orthorhombic Be4NaP3 (space group Cmcm)
functional: r2SCAN+rVV10
average volume per atom: 14 A^3/atom

hexagonal lanthanum disilicide (space group P6/mmm)
functional: r²SCAN
average volume per atom: 22 A^3/atom